* Cr2SnV3(PO4)6 (P1): r²SCAN+U V 3d orbital occupancy per atom 3.0, mean energy of the filled vanadium 3d states measured from the Fermi level -2.92 eV, P 3p orbital occupancy per atom 1.0, mean energy of the filled phosphorus 3p states measured from the Fermi level -7.40 eV, O 2p orbital occupancy per atom 5.0, mean energy of the filled oxygen 2p states measured from the Fermi level -5.19 eV